HSE06 hybrid DFT predicts that the (110) facet of LaCN2F in P2_1/m (slab thickness = 12.6 Å) has a calculated smallest direct gap of 4.421 eV.
PET-OMat-S (machine-learned potential) gives a Ge_Ga center (site 3 of 3) in Ga5Al2As7 in Imm2 (1/10 substitution) a substitution energy of 1.04 eV.
PBEsol+D3 gives CdHg5O6 in P-1 (remark: doubtful) a hole mass (harmonic mean over directions) of 1.188 m_e.
v2-sregTM predicts that SrCa4Au2 in P2_1/m has a density of states within about 0.4 eV of the Fermi level of 0.829 states/eV per atom.
r2SCAN meta-GGA predicts that the (110) facet of TiNbWAl in P4mm (slab thickness = 9.2 Å) has a mean distance to the nearest neighbour of 2.697 Å, a distance between the film's outermost nuclei of 7.238 Å and a shortest distance between two atoms of 2.631 Å.
r2SCAN meta-GGA predicts that a Cd_Al center (next to 2 Al, 3 Mg and 6 Zr) in MgZrAl in P-62m (1/9 substitution) has a density of states within about 0.4 eV of the Fermi level of 0.535 states/eV per atom.
r2SCAN meta-GGA predicts that Cd7S4Se3 in R3 has a lattice constant a of 10.40 Å and a lattice constant c of 9.635 Å.
DFT-LDA gives TaPt2Se4STe in Cm a density of states within about 0.4 eV of the Fermi level of 0.355 states/eV per atom.
EAM (force field) predicts that Fe6Co2PdPtNi2 in Cm has a bulk modulus of 148 GPa.
PET-OMat-S (machine-learned potential) gives a neutral Au vacancy in Au3In in Pm-3m (32-atom cell, Au-rich) a formation energy of -0.03 eV.
r2SCAN+rVV10 gives Sb substituting for Hg in AgHg2TlS4 in I-42m (1 in 8) a calculated gap between filled and empty levels of 0.000 eV.
r2SCAN meta-GGA predicts that the (10-10) facet of ScAuIn in P6_3/mmc (slab thickness = 16.5 Å) has a work function of 3.07 eV.
r2SCAN meta-GGA predicts that a neutral Ga vacancy (site 3 of 3) in La2Au3ZnGa4 in P-4m2 (30-atom cell) has a density of states within about 0.4 eV of the Fermi level of 0.486 states/eV per atom.
r2SCAN meta-GGA predicts that the (110) facet of In2GeTe in I-42d (slab thickness = 6.8 Å) has an electron affinity of 4.24 eV.
GGA-PBEsol predicts that a H_O center (2-fold site) in InSeO3F in P2_1/m (1/12 substitution) has a substitution energy of 3.58 eV.
HSE06 hybrid DFT predicts that a V_Zn× center (site 1 of 3) in Ba4PdZn3 in Pmm2 (periodic cell with 32 atoms) has a density of states within about 0.4 eV of the Fermi level of 0.732 states/eV per atom.
r2SCAN meta-GGA gives the (100) surface of LaRhSn2 in Cmcm (9.0 Å film) a density of states within about 0.2 eV of the Fermi level of 0.679 states/eV per atom.
MACE-MPA-0+D3(BJ) (machine-learned potential) predicts that an As_S center (site 1 of 4) in Mo4S4Se3Te in P1 (1/8 substitution) has a substitution energy of 1.43 eV.
r2SCAN+SOC gives the (10-10) facet of Zr2RuGa3 in P6_3/mmc (slab thickness = 13.5 Å) (remark: doubtful: it includes the strain energy of another functional's geometry) a surface energy of 1.58 J/m2.
HSE06 hybrid DFT gives a neutral Sc vacancy in ScZn2 in P6/mmm (36-atom cell, Sc-rich) (remark: doubtful: it includes the strain energy of another functional's geometry) a formation energy of 2.72 eV.
HSEsol gives a (010)-oriented film of Ga3PAs2 (film thickness ca. 10 Å, Miller–Bravais indices {10-10} in the hexagonal parent, Sb substitution at the outermost As positions) a calculated band gap of 0.60 eV.
r2SCAN meta-GGA predicts that a S_Ga× center (next to 1 Ga, 2 S and 1 Se) in a sheet of ordered GaSe0.5S0.5 (supercell size: 32 atoms, reference: pure elements) has a formation energy of 2.99 eV.
DD-RSH-CAM predicts that a Zn_Te× center (site 2 of 6) in ordered Cd0.375Zn0.625Te in Pmm2 (periodic cell with 32 atoms) has a largest spin moment on one atom of 0.246 μB.
r2SCAN+D3(BJ)-ATM gives ordered SrS0.8Se0.2 in C2/m a hole mass (harmonic mean over directions) of 0.550 m_e.